First-principles data

HSE06 on r2SCAN geometries gives a Ga atom (bonded to 4 O at 1.85 to 1.96 Å) in In-Ga-O in the amorphous phase (In:Ga at. ratio 2:1) (defect-free, quenched sample 8) (remark: such values missed their lab check; a learned potential made the glass) a quadrupole interaction constant C_Q of the ⁷¹Ga nucleus of 17.7 MHz.
LAK on r2SCAN geometries gives a Ga atom (bonded to 4 O; 3.92 Å from the defect) at an O vacancy with one H 2.9 Å away (charge -1; as H on metal; the missing O was bonded to 4 Ga; the metals nearest to the vacant site are Ga at 1.4 Å, Ga at 1.5 Å, Ga at 2.4 Å, Ga at 3.5 Å and Ga at 3.8 Å) in amorphous In-Ga oxide (In:Ga = 1:5) (remark: such values missed their lab check; a learned potential made the glass; metals trap two of the electrons, and in HSE06 such forms are almost never as stable as charge +1) a quadrupole interaction constant C_Q of the ⁷¹Ga nucleus of 22.7 MHz.
LAK on r2SCAN geometries gives a Ga atom (neighbours O at 1.81, 1.84 and 1.91 Å; H at 1.56 Å; nearest metal In at 3.19 Å; 1.56 Å from the defect) at an O vacancy holding two H (charge 0; as two H on metals; the missing O was bonded to 3 Ga; nearest metals Ga at 2.1 Å, Ga at 2.3 Å, Ga at 2.9 Å, Zn at 3.0 Å and Ga at 3.2 Å) in amorphous In-Ga-Zn-O (In:Ga:Zn = 1:4:1) (remark: such values missed their lab check; a learned potential made the glass; includes a lasting rearrangement of the glass) a quadrupole interaction constant C_Q of the ⁷¹Ga nucleus of 23.1 MHz and a η (EFG) of 0.79.
HSE06 on r2SCAN geometries gives a Ga atom (bonded to 4 O at 1.83 to 1.85 Å) (the higher in coupling of 2 such) in Ga-Zn-O in the amorphous phase (Ga:Zn at. ratio 5:1) (defect-free, quenched sample 6) (remark: such values missed their lab check; a learned potential made the glass; the sign means little, as η is near 1) a quadrupole interaction constant C_Q of the ⁷¹Ga nucleus of -15.5 MHz.